compound & space group & system & method & remark & density of electronic states g(E) within roughly 0.4 eV on either side of the Fermi level [states/eV per atom] & degree of spin polarisation around EF [%] & total spin moment per cell [μ_B] & largest atomic spin magnetic moment [μ_B] \\
\hline
NiTeO & No. 129 & Al replacing Ni (Al_Ni), 1 in every 8 substituted & r²SCAN & doubtful: it relaxed to a cell whose proportions differ from the given one's by over 8% & 0.237 & 4.69 & 13.02 & 1.583 \\